Calculated properties

1. SnGe2Te3 (Cm), Bi substituting for Sn, 1 in 4: vdW-DF2 (remark: doubtful: it includes the strain energy of another functional's geometry) substitution energy 1.20 eV
2. Cd12S10TeSe (P1): BLYP+D3 hole effective mass (harmonic mean over directions) 0.350 m₀, energy of mixing ΔE_mix (reference states: Cd6S5Se and Cd6S5Te, both in space group Cm) -0.064 meV atom⁻¹
3. Li9Bi2Sb (No. 71), (001) facet, 7.0 Å film: optB88-vdW calculated energy band gap 0.57 eV
4. α-quartz SiO2 (P3221): PBEsol me* 0.50 m₀; vs expt.: SiO2 (amorphous): electron mass = 0.5 m_e (film, tunnelling effective mass, thermally grown thin oxide, Fowler-Nordheim tunnelling)
5. ordered Mg0.75Cd0.25O (No. 221): CHGNet 0.3.0 (machine-learned potential) bulk modulus B 133 GPa
6. InGa2Al3P6 (P31m): PBE bulk modulus B 77 GPa
7. GaAl2As3, (100)-oriented slab, about 8 Å thick ({110} on the underlying cubic axes), with P for the outermost As: PBEsol EA 4.11 eV
8. PbTiBr6 (R3), sheet, 1 layer: PBEsol EA 5.31 eV